{"compound": "Bi2Cl2F2O(40-1) surface", "space_group": "C2/m", "method": "r2SCAN+rVV10", "surface energy σ [J/m^2]": 0.27}
{"compound": "YPt2Sn", "space_group": "Fm-3m", "system": "(111) surface", "method": "r2SCAN", "surface energy σ [J/m^2]": 0.89}
{"compound": "B2Os3Ru3Th2(01-12) surface", "space_group": "R-3m", "method": "r2SCAN", "surface energy σ [J/m^2]": 2.59}
{"compound": "B2Ru2Th(111) surface", "space_group": "Fddd", "method": "r2SCAN", "surface energy σ [J/m^2]": 1.93}
{"compound": "CuInTe2(111) surface", "space_group": "I-42d", "method": "r2SCAN", "remark": "may be polar", "surface energy σ [J/m^2]": 0.43}
{"compound": "ZrPt", "space_group": "Cmcm", "system": "(010) surface", "method": "r2SCAN", "surface energy σ [J/m^2]": 1.73}
{"compound": "CdZr3(100) surface", "space_group": "Pm-3m", "method": "r2SCAN", "surface energy σ [J/m^2]": 1.65}
{"compound": "Co2Mn2N(100) surface", "space_group": "P4/mmm", "method": "r2SCAN", "surface energy σ [J/m^2]": 1.72}
{"compound": "body-centered cubic Mo(310) surface", "expt.": "Mo (bcc, Im-3m): mean surface energy = 2.2 J/m²", "method": "r2SCAN", "surface energy σ [J/m^2]": 3.36}
{"compound": "BiClMgO2(001) surface", "space_group": "P21/m", "method": "r2SCAN+rVV10", "surface energy σ [J/m^2]": 0.43}
{"compound": "HfIr2SbSn2(001) surface", "space_group": "P-4m2", "method": "r2SCAN", "surface energy σ [J/m^2]": 1.44}
{"compound": "Cu3Au-type InMg3(110) surface", "method": "r2SCAN", "surface energy σ [J/m^2]": 0.71}
{"compound": "Ru2Y(111) surface", "space_group": "Fd-3m", "method": "r2SCAN", "surface energy σ [J/m^2]": 1.93}
{"compound": "MgOsSi(100) surface", "space_group": "Pnma", "method": "r2SCAN", "surface energy σ [J/m^2]": 1.82}
{"compound": "Al2Ni2Zn(10-10) surface", "space_group": "P-3m1", "system": "spin-unpolarized", "method": "r2SCAN", "surface energy σ [J/m^2]": 1.73}
{"compound": "ThNiSi", "space_group": "I41md", "system": "(103) surface, no spin", "method": "r2SCAN", "surface energy σ [J/m^2]": 1.62}